Simulation summary

Fe2CoO3 in I4/mmm, (001) surface, 19.0 Å film; PET-OMat-S (machine-learned potential); surface energy γ: 0.68 J/m²
cubic ZnSe (110) surface, thickness t = 10.0 Å; rev-vdW-DF2; VBM depth below vacuum: 5.80 eV [experiment: ionisation energy = 6.82 eV ((110) face, photothreshold)]